{"compound": "rhodium aluminide (RhAl)", "space_group": "Pm-3m", "system": "Cl_i diffusion", "method": "r2SCAN", "remark": "not checked against measurements; the small cell strains the interstitial, raising its energy; the small cell strains the saddle, raising its energy", "3D migration energy barrier E_m without zero-point correction [eV]": 0.40, "E_m (3D diffusion, with ZPE) [eV]": 0.38}
{"compound": "niobium trialuminide (NbAl3)", "space_group": "I4/mmm", "system": "F_i diffusion", "method": "RPBE on rescaled r2SCAN geometries", "remark": "not checked against measurements; a lower path may have been missed; the barrier differs much at the rougher settings that chose the path", "3D migration energy barrier E_m without zero-point correction [eV]": 0.98, "energy barrier to diffusion in 3D with zero-point vibrational energy from r2SCAN [eV]": 0.98}
{"compound": "cobalt metal (Co)", "space_group": "Fm-3m", "system": "N_i diffusion, ferromagnetic", "method": "r2SCAN on rescaled RPBE geometries", "remark": "the same calculation in RPBE missed its lab check on diffusivities; this functional tends to overestimate metals' moments", "3D migration energy barrier E_m without zero-point correction [eV]": 1.57, "ZPE-corrected 3D migration barrier (ZPE from RPBE) [eV]": 1.56}
{"compound": "iridium (Ir)", "space_group": "Fm-3m", "system": "B_i diffusion", "method": "r2SCAN+rVV10 on rescaled r2SCAN geometries", "remark": "the same calculation in r2SCAN missed its lab check on diffusivities", "3D migration energy barrier E_m without zero-point correction [eV]": 2.41, "energy barrier to diffusion in 3D with zero-point vibrational energy from r2SCAN [eV]": 2.38}
{"compound": "Ni3Al", "space_group": "Pm-3m", "system": "Cl migration by the interstitial mechanism", "method": "PBEsol on rescaled r2SCAN geometries", "remark": "not checked against measurements; run without spin, though r2SCAN would give the crystal moments; the small cell strains the interstitial, raising its energy; the small cell strains the saddle, raising its energy", "3D migration energy barrier E_m without zero-point correction [eV]": 1.35, "energy barrier to diffusion in 3D with zero-point vibrational energy from r2SCAN [eV]": 1.32}
{"compound": "tantalum(IV) carbide (TaC)", "space_group": "Fm-3m", "system": "Cl_i diffusion, at rest Cl takes a site of C and pushes that atom out", "method": "RPBE on rescaled r2SCAN geometries", "remark": "not checked against measurements; the small cell strains the interstitial, raising its energy; the small cell strains the saddle, raising its energy; a lower path may have been missed", "3D migration energy barrier E_m without zero-point correction [eV]": 3.30, "energy barrier to diffusion in 3D with zero-point vibrational energy from r2SCAN [eV]": 3.30}
{"compound": "trinickel silicide (Ni3Si)", "space_group": "Pm-3m", "system": "N_i diffusion", "method": "r2SCAN", "remark": "not checked against measurements; reaching this path from the most stable site may cost more", "3D migration energy barrier E_m without zero-point correction [eV]": 1.20, "E_m (3D diffusion, with ZPE) [eV]": 1.15}
{"compound": "osmium (Os)", "space_group": "P6_3/mmc", "system": "O_i diffusion", "method": "RPBE on rescaled r2SCAN geometries", "remark": "the same calculation in r2SCAN missed its lab check on diffusivities; reaching this path from the most stable site may cost more", "3D migration energy barrier E_m without zero-point correction [eV]": 2.09, "energy barrier to diffusion in 3D with zero-point vibrational energy from r2SCAN [eV]": 2.05}
{"compound": "ditantalum carbide (Ta2C)", "space_group": "P-3m1", "system": "H_i diffusion", "method": "r2SCAN", "remark": "not checked against measurements", "3D migration energy barrier E_m without zero-point correction [eV]": 2.86, "E_m (3D diffusion, with ZPE) [eV]": 2.87}